Computed values

| compound | case | functional | remark | average metal–oxygen bond distance for surface O bonded to 4 cations [Å] | average Bader charge of 4-fold coordinated surface O [e] | mean d(M–OH) for surface OH bonded to 2 cations [Å] | Bader group charge averaged over surface OH species with 2-fold cation coordination [e] |
|---|---|---|---|---|---|---|---|
| unsupported 6-cation-layer Hf0.5Zr0.5O2 (001) slab cleaved from the tetragonal P42/nmc phase | indexed on a 3.6 × 3.6 × 5.2 Å cell, Hf and Zr in alternate planes, with 1 HCl taken up on each face per 26 Å² cell | r²SCAN+rVV10 | not checked against measurements; the film left that phase as it relaxed, and what it became depends on the search | 2.20 | -1.36 | 2.13 | -0.67 |